Formula, System, Method, Interatomic distance d(Mo-P) [Å]
gaseous Mo(PMe3)⁻, "sextet, in loosely held pieces, anion of: (trimethylphosphine)molybdenum", ωB97X-D3(BJ), 5.031